When H2O on the COD-covered Ru(0001) surface (1.3 COD nm⁻²) (1.59 nm² cell, cod: 1,5-cyclooctadiene) is calculated with RPBE//rev-vdW-DF2 (remark: the same calculation in rev-vdW-DF2 missed its lab check on clean surfaces; the clean surface's cell may differ in width), the E_ads − E_ads(clean surface), positive if weaker is 0.10 eV.
When N2O on Cp-precovered Rh(111) (1.9 Cp/nm²) (simulation cell of 1.57 nm² in the surface plane) is calculated with rev-vdW-DF2 (remark: this method missed its lab check on clean surfaces; the clean surface's cell may differ in width), the E_ads − E_ads(clean surface), positive if weaker is -0.16 eV.
We ran rev-vdW-DF2 on Mo(CO)6 adsorbed on Mo(321) precovered with 10.8 NH per nm² (1.67 nm² cell) (remark: this method missed its lab check on clean surfaces; an adsorbed state may be short-lived; it binds differently on the clean surface) and found that its E_ads − E_ads(clean surface), positive if weaker is 4.90 eV.
We ran rev-vdW-DF2 on IrCl3* on NH-precovered Ir(111), 7.8 NH nm⁻² (simulation cell of 1.03 nm² in the surface plane) (remark: this method missed its lab check on clean surfaces; the layer rearranges into a higher form than its reference, and a lower one may exist; an adsorbed state may be short-lived; it may split as it lands; the layer has a lower arrangement that the search missed) and found that its E_ads − E_ads(clean surface), positive if weaker is 0.45 eV.